First-principles data

- In3GaTe4 (I422, tetragonal): LDA (remark: doubtful: the cell and its end members may not have kept one structure) E_mix (ref. InTe and GaTe, both I4/mcm) 25.70 meV/atom